Computed values

HSE predicts that an O vacancy with added 2 H near the interface of Al2O3 on Si(001) (0.2 Å into the amorphous Al2O3 from interface 1, the upper (001) face of Si against Al2O3) (remark: one site in one model; the passivant doesn't stay bonded at the defect; includes a wider rearrangement of the stack; its depth differs with its charge; not checked against measurements) has a binding energy (positive if bound) relative to 2 separate atoms of interstitial H 6.4 Å into the amorphous Al2O3 (Fermi level at the VBM of Si) of -0.05 eV.